According to rev-vdW-DF2, the Si(CH<sub>3</sub>)(OH)/Mo(110) adsorption system has a net Bader charge on the adsorbate of -0.39 e, a work function change on adsorption (one adsorbate per 1.12 nm²) of -0.62 eV and a highest harmonic wavenumber of the adsorbate of 3544 cm-1.

At the rev-vdW-DF2 level, Me-amd adsorbed on Si-terminated IrSi(011) (axes b < a < c) (Me-amd: N,N'-dimethylacetamidinate) shows a net Bader charge on the adsorbate of -0.83 e, a work function change on adsorption (one adsorbate per 1.57 nm²) of -1.12 eV and a highest harmonic wavenumber of the adsorbate of 3087 cm-1.

According to r2SCAN+rVV10, SiH2(NEt2)2 adsorbed on α-cristobalite SiO2(101) with 4.9 Si-CH3 per nm² (molecular adsorption, coverage 0.61 nm⁻²) has a net Bader charge on the adsorbate of 0.02 e and a vacuum level shift on adsorption of -0.10 eV.

At the r2SCAN+rVV10 level, tricarbonyl(2,3-dimethylbutadiene)ruthenium adsorbed on amorphous Al2O3 with 7.2 OH per nm² (molecular adsorption, coverage 0.90 nm⁻²) (remark: one small patch, and a learned potential made the glass; the surface is metastable, as it has a lower form) shows a net Bader charge on the adsorbate of 0.01 e and a vacuum level shift on adsorption of -0.24 eV.

According to rev-vdW-DF2, SiH<sub>3</sub>SiH<sub>2</sub> adsorbed on the (0001) face of ruthenium with an existing adlayer of 1.9 acac/nm² (1.59 nm² cell, acac: acetylacetonate) (remark: an adsorbate has partly split; an adsorbed state may be short-lived) has a net Bader charge on the adsorbate of 0.47 e, a work function change on adsorption of -0.28 eV and a highest harmonic wavenumber of the adsorbate of 2101 cm-1.

According to rev-vdW-DF2, the CHOH/Ir(111) adsorption system has a net Bader charge on the adsorbate of 0.13 e, a work function change on adsorption (one adsorbate per 1.03 nm²) of -0.38 eV and a highest harmonic wavenumber of the adsorbate of 3258 cm-1.

At the rev-vdW-DF2 level, Ti(cyclo[CCHCHCHCH]) adsorbed on Al-terminated Al3Ti(110) shows a net Bader charge on the adsorbate of -0.28 e, a work function change on adsorption (one adsorbate per 1.4 nm²) of -0.12 eV and a highest harmonic wavenumber of the adsorbate of 3133 cm-1.

According to r2SCAN+rVV10, InEt3 adsorbed on bare amorphous InGaZnO4 (molecular adsorption, coverage 0.86 nm⁻²) (remark: one small patch, and a learned potential made the glass; at best metastable, as a reacted form is lower in r2SCAN+rVV10) has a net Bader charge on the adsorbate of 0.13 e and a vacuum level shift on adsorption of -0.63 eV.